First-principles data

compound & space group & system & theory & remark & result \\
\hline
Au4MnSe4 & I-42m & - & r2SCAN+rVV10 & - & magnetic moment 0.4 μB per atom \\
monoclinic La$_{8}$Pt$_{2}$Se$_{2}$TeS$_{3}$ & C2/m & biaxial ε$_{∥}$ = -2.25%, (100) plane & PET-OMAD-S (machine-learned potential) & - & average volume per atom 26 Å3/atom \\
monoclinic K$_{3}$AsP$_{2}$ & C2/c & uniaxial strain ∥ [100]: +1.6%, transverse dimensions constant & HSE06 & - & computed electronic band gap 1.2 eV \\
Sc4WMn5 & P4/mmm & - & r²SCAN & doubtful & min. optical phonon freq. at Γ (imag. as negative) 55.41 cm-1 \\
As4Se2S3 & C2/c & -3.6% uniaxial strain along [100] & LDA & doubtful & k at 589 nm 1.446 \\
orthorhombic W$_{2}$RuCo$_{5}$ & Amm2 & uniaxial strain ∥ [010]: +3%, transverse dimensions constant & LDA & - & N(E) within ~0.2 eV of E$_{F}$ 0.903 states/eV per atom; strain energy per atom 17.31 meV per atom; applied uniaxial stress (σ > 0 for tension) 15.14 GPa \\
tetragonal Gd$_{2}$AgZn & P4/mmm & biaxial ε$_{∥}$ = +2%, (001) plane & PBEsol+U & - & N(E) within ~0.2 eV of E$_{F}$ 0.722 states/eV per atom; mean Fermi velocity ⟨v$_{F}$⟩ 3.685 10⁵ m/s; spin polarization P close to the Fermi level 25.84 %; largest local spin magnetic moment μ$_{spin}$ 7.025 μB \\
tetragonal Sn$_{2}$Cd$_{3}$SeTe$_{4}$ & I4mm & - & SevenNet-0 (machine-learned potential) & - & average volume per atom 30 Å3/atom \\